First-principles data

We ran r²SCAN on tetragonal Co2Pt (No. 139) and found that its mean energy of a set of vacancies is 1.23 eV.
When hexagonal Si3Y5 (No. 193) is calculated with r²SCAN, the mean energy of a set of vacancies is 1.83 eV.
We ran r²SCAN on HoRh6Sb4 (P-6m2) and found that its mean energy of a set of vacancies is 0.84 eV.
When trigonal Fe4GaMn (No. 156) is calculated with r²SCAN, the mean energy of a set of vacancies is 1.32 eV.
When tetragonal MgPrSi2 (No. 141) is calculated with r²SCAN, the mean energy of a set of vacancies is 1.18 eV.
We ran r²SCAN on triclinic Ni7PdSi8 (No. 2) and found that its mean energy of a set of vacancies is 1.16 eV.
When orthorhombic Al2GaNi5 (No. 65) is calculated with r²SCAN, the mean energy of a set of vacancies is 1.27 eV.
We ran r²SCAN on MnP-type GePt (No. 62) and found that its mean energy of a set of vacancies is 0.59 eV.
We ran r2SCAN+rVV10 on monoclinic AlGeMn6 (No. 12) and found that its mean energy of a set of vacancies is 1.60 eV.
We ran r²SCAN on Ru4AlGe3 (P4/mmm) and found that its mean energy of a set of vacancies is 1.20 eV.
When tetragonal BaGe2Ru2 (No. 139) is calculated with r²SCAN, the mean energy of a set of vacancies is 2.47 eV.
We ran r²SCAN on tetragonal CaRh5Ti4 (No. 123) and found that its mean energy of a set of vacancies is 0.91 eV.
We ran r²SCAN on hexagonal Ru3Sc5 (No. 193) and found that its mean energy of a set of vacancies is 1.64 eV.
When tetragonal Ir2Nd5Pb (No. 140) is calculated with r²SCAN, the mean energy of a set of vacancies is 1.00 eV.
When trigonal Fe5Ge (No. 164) is calculated with r²SCAN, the mean energy of a set of vacancies is 0.99 eV.
We ran r²SCAN on monoclinic Ba6Ca7 (No. 12) and found that its mean energy of a set of vacancies is 0.83 eV.
We ran r²SCAN on Hf2CuAl3 (R-3m) and found that its mean energy of a set of vacancies is 2.22 eV.
We ran r²SCAN on cubic Al16Ir7Ti6 (No. 225) and found that its mean energy of a set of vacancies is 1.75 eV.
When tetragonal AlCu3Ni4 (No. 139) is calculated with r²SCAN, the mean energy of a set of vacancies is 1.53 eV.
We ran r²SCAN on tetragonal NbPdTi2 (No. 123) and found that its mean energy of a set of vacancies is 2.21 eV.
We ran r²SCAN on orthorhombic NiSnY (No. 62) and found that its mean energy of a set of vacancies is 1.73 eV.
When tetragonal Rh2Si2Y (No. 139) is calculated with r²SCAN, the mean energy of a set of vacancies is 2.11 eV.
When D019 Fe3Sn (No. 194) is calculated with r²SCAN, the mean energy of a set of vacancies is 1.13 eV.
We ran r²SCAN on ZrFe3Ge2 (P63/mmc) and found that its mean energy of a set of vacancies is 1.08 eV.